DFT results

Q: What does HSE06 give for Pb on Si's site in 3C-SiC [F-43m] (neutral) (remark: from a small supercell, whose images affect the defect strongly)?
A: The d(Pb–C) for the 4 closest C atoms is 2.13 angstrom and the radial force constant k$_r$ between Pb and each of its 4 nearest C neighbours is 12.5 eV/Å².